Computed values

Mo2SSe2Te in P2_1/m, No. 11, +2.4% biaxial (001) strain at constant perpendicular cell length / HSE06@PBE / theoretical smallest direct gap: 1.656 eV